Computed values

At the HSE06 level, lutetium disilicate (C2/m) shows a shortest distance from Lu to its first shell of neighbours of 2.206 Å and a longest distance from Lu to its first shell of neighbours of 2.279 Å. At the r2SCAN+D3(BJ) level, Lu2Br5 (P21/m) shows a shortest distance from Lu to its first shell of neighbours of 2.755 Å and a longest distance from Lu to its first shell of neighbours of 3.075 Å.